First-principles data

| formula | symmetry | system | functional | computed direct band gap [eV] |
|---|---|---|---|---|
| LiLuNiSi | #216 | on the lattice of LiScNiSi | TASK | 1.310 |
| Ba₂LuBiAu₂Te₆ | #12 | - | MVS | 1.626 |
| Mg₃Sn₄GeO₈ | #6 | at 1.5 GPa | r²SCAN0 | 2.151 |
| Cu4P3Te4 | P-1 | - | DFT (LDA) | 0.640 |